With MACE-MPA-0 (machine-learned potential), we obtain for Li3Sc3Ag3AlGa2 (space group Imm2) a volume per atom of 16.9 Å3/atom.